First-principles data

| Compound | System | Method | Result |
|---|---|---|---|
| gas-phase abstraction TiCpCl3 + GeH3 → TiCpCl2 + GeH3Cl | - | ωB97X-D3(BJ) | R_Ti–Cl (reacting bond in reactant 1) 2.21 Å; BO_Mayer(Ti–Cl) of the reacting bond in reactant 1 1.14; Hirshfeld charge of Ti in the first reactant 0.35 e |
| product adduct in the gas-phase ligand-exchange reaction of TiH2Cl2 with SiH4 to give TiH3Cl and SiH3Cl | singlet state | ωB97X-D3(BJ) | length of the Ti–Cl bond that is cleaved in the reaction 2.62 Å; Mayer bond order of the Ti–Cl bond broken in the reaction 0.34; length of the Si–H bond that is cleaved in the reaction 1.80 Å; Mayer bond order of the Si–H bond broken in the reaction 0.38; Ti–H distance (bond formed in the reaction) 1.74 Å; Mayer bond order for the titanium–hydrogen bond established in the course of the reaction 0.58 |